{"compound": "Mg_Ti in a-Ti₃₅Al₁₅N₅₀", "system": "arithmetic mean over sites", "method": "DFT (r2SCAN)", "remark": "not checked against measurements; a learned potential made the glass; some hops end in hardly any well; sites were chosen for an easy hop of the host's atom", "E_m (hop into adjacent Ti vacancy) [eV]": 0.40}
{"compound": "Pt_Ti in a-TiB₂", "system": "arithmetic mean over sites", "method": "PBEsol on r²SCAN geometries", "remark": "not checked against measurements; a learned potential made the glass; sites were chosen for an easy hop of the host's atom", "E_m (hop into adjacent Ti vacancy) [eV]": 1.10}